Calculated properties

When CHNH₂* → CHNH* + H* on the Al-terminated Al₃Ta(110) surface is calculated with rev-vdW-DF2 (remark: not checked against measurements), the reaction energy for separately adsorbed reactants and products is 0.21 eV. We ran rev-vdW-DF2//r²SCAN+rVV10 on the etch step *Si + *NH2 + HF(g) → *Si-F + NH3(g) (HF turning NH2 into NH3; once the site has reacted with 2 HF) on clean (0001)-oriented β-Si₃N₄ surface (1.50 nm² cell) (remark: not checked against measurements; other bonds change too; the surface is metastable, as it has a lower form) and found that its net energy change from isolated reactants to isolated products is -0.35 eV. When the reaction O-H* + O-SiH2Cl* → (O)2SiH2* + HCl (later ligand exchange; following O-H* + SiH2Cl2 → O-SiH2Cl* + HCl; the grafted Si is bonded to one O of the surface) on a-InGaZnO₄ surface, OH coverage 6.9 nm⁻² (1.16 nm² cell) is calculated with ωB97M-V//r²SCAN+rVV10 (remark: not checked against measurements; may be largely strain; one patch of a glass that a learned potential made), the ΔE_rxn (separated products) is 0.51 eV, the reaction energy with products still adsorbed is 0.11 eV and the energy cost of desorbing the gaseous product from the surface is 0.40 eV. We ran HSE06-D3(BJ)//r²SCAN+rVV10 on the reaction Mo(cht)(CO)3 → Mo(cht)(CO)2* + CO (Mo(cht)(CO)3 = tricarbonyl(cycloheptatriene)molybdenum) at a full inhibitor layer of acetic acid (bound by AcOH + OH* → C2H3O2* + H2O; 3.4 per nm²), less one molecule per cell, on amorphous SiO₂ with 4.1×10¹⁴ OH/cm² (1.45 nm² cell) (remark: not checked against measurements; one patch of a glass that a learned potential made; the slab has a lower form) and found that its E(separated products) − E(separated reactants) is 1.03 eV. We ran r²SCAN+rVV10 on the reaction Ru(tmm)(CO)3 → Ru(tmm)(CO)2* + CO* (Ru(tmm)(CO)3 = tricarbonyl(trimethylenemethane)ruthenium) at a full inhibitor layer of hexafluoroacetylacetone (enol) (bound by Hhfac → C5HO2F6* + ½ H2; 2.7 per nm²) on bare Cu(111) (1.48 nm² cell) (remark: not checked against measurements; a product has no bond to the surface, and might desorb; the inhibitors move aside, over an unknown barrier) and found that its adsorbed-product state energy with respect to the isolated reactants is 0.84 eV. When SiClF₃* → SiF₃* + Cl* on the Si-terminated TaSi₂(101̄2) surface is calculated with RPBE//rev-vdW-DF2 (remark: not checked against measurements), the reaction energy for separately adsorbed reactants and products is -0.47 eV. We ran rev-vdW-DF2 on the surface reaction IrH(PF₃)₂_ads → Ir(PF₃)₂_ads + H_ads on IrAl(110), Al/Ir termination (remark: this method puts whole depositions too far uphill) and found that its reaction energy for separately adsorbed reactants and products is -0.32 eV. We ran r²SCAN+rVV10//rev-vdW-DF2 on the reaction Rh(CH2CHCH2)(CO)2* → Rh(CH2CHCH2)(CO)* + CO* on Rh(211) (remark: this method puts whole depositions too far uphill; the slab's lower magnetic state isn't used) and found that its reaction energy for separately adsorbed reactants and products is -0.43 eV. We ran RPBE//r²SCAN+rVV10 on the reaction H* + H* → H2(g) (recombinative desorption) at the two atoms of one dimer (Si-H and Si-H) on otherwise clean Si(001) surface in its 2×1 reconstruction under −3.0% in-plane strain (2.22 nm² cell) (remark: not checked against measurements) and found that its ΔE_rxn (separated products) is 1.59 eV, its reaction energy with products still adsorbed is 1.61 eV and its energy cost of desorbing the gaseous product from the surface is -0.03 eV. We ran r²SCAN+rVV10//rev-vdW-DF2 on the reaction Hdmpd* → dmpd* + H* on Ru(10-11) (Hdmpd: 2,4-dimethyl-1,3-pentadiene, dmpd: 2,4-dimethylpentadienyl) (remark: not checked against measurements) and found that its reaction energy for separately adsorbed reactants and products is -0.73 eV. When the reaction CH2CH* → CH2* + CH* on Si-terminated NiSi2(111) is calculated with RPBE//rev-vdW-DF2 (remark: not checked against measurements), the reaction energy for separately adsorbed reactants and products is 1.19 eV. We ran optB88-vdW//rev-vdW-DF2 on the reaction SiH2F2* → SiHF2* + H* on Si-terminated C49-TiSi2(021) (axes a < c < b) (remark: not checked against measurements) and found that its reaction energy for separately adsorbed reactants and products is -0.85 eV. We ran rev-vdW-DF2 on decomposition of adsorbed CH₃NH to adsorbed CH₃ and adsorbed NH on the Ir(111) surface (remark: not checked against measurements) and found that its reaction energy for separately adsorbed reactants and products is -0.28 eV. When the reaction [C4H10O3Si]H* + MoO2Cl2 → [C4H10O3Si]MoOCl2(OH)* at a full inhibitor layer of butyltrihydroxysilane (bound by Si(nBu)(OH)3 → SiC4H11O3* + ½ H2; 5.6 per nm²), less one molecule per cell, on bare TiN(100) slab (1.78 nm² cell) is calculated with optB88-vdW//r²SCAN+rVV10 (remark: not checked against measurements), the adsorbed-product state energy with respect to the isolated reactants is -1.50 eV. We ran RPBE//r²SCAN+rVV10 on the reaction Cl* + H* → HCl(g) (recombinative desorption) at neighbouring atoms of two dimers in one row (Ge-Cl and Ge-H) on otherwise H-covered Ge (001)-2×1 surface with −3.0% in-plane lattice strain (2.41 nm² cell) (remark: not checked against measurements) and found that its ΔE_rxn (separated products) is 1.62 eV, its reaction energy with products still adsorbed is 1.63 eV and its energy cost of desorbing the gaseous product from the surface is -0.01 eV. We ran r²SCAN+rVV10//rev-vdW-DF2 on dissociation of adsorbed CHCCHCCF₂ into CCCHCCF₂* and H* on Al-terminated θ-CuAl₂(001) (remark: not checked against measurements) and found that its reaction energy for separately adsorbed reactants and products is 0.47 eV.